Simulation summary

| Formula | Space group | Method | Bulk modulus [GPa] |
|---|---|---|---|
| tetragonal Y2PtAu3Ga4 | P-4m2, #115 | DFT (r2SCAN) | 114 |
| tetragonal Mn3Pd12In | P4/mmm, #123 | DFT (r2SCAN) | 161 |
| monoclinic CaAuInAl | C2/m, #12 | DFT (r2SCAN) | 70 |
| monoclinic Ti8PdSn2 | C2/m, #12 | DFT (r2SCAN) | 116 |